Computed values

formula & space group & method & ρ [g/cc] & E$_{compound}$ − E$_{competing}$ phases [meV/atom] & energy of cohesion [eV atom⁻¹] & density of states at the Fermi level [per eV per atom] \\
\hline
Ac$_{2}$InTe & No. 63 & r2SCAN+rVV10 & 7.84 & 3 & 4.39 & 0.34 \\
RuIr$_{2}$ & No. 164 & r²SCAN & 19.24 & 21 & 6.85 & 0.89 \\